Calculated properties

defect complex of an oxygen vacancy and an added hydrogen atom near the a-SiO₂/a-InGaZnO₄ heterointerface, z = 1.5 Å into amorphous SiO₂, with z = 0 at interface 2 by HSE06 (remark: one site in one model; includes a wider rearrangement of the stack; an unsure charge correction; the passivant doesn't stay bonded at the defect; not checked against measurements) → hydrogen binding energy with respect to interstitial H 4.1 Å into amorphous SiO₂ (positive = bound), Fermi level at the valence-band maximum of amorphous InGaZnO₄ 0.98 eV, binding energy (positive if bound) relative to interstitial H 4.1 Å into the amorphous SiO₂, Fermi level at the CBM of amorphous InGaZnO₄ 0.98 eV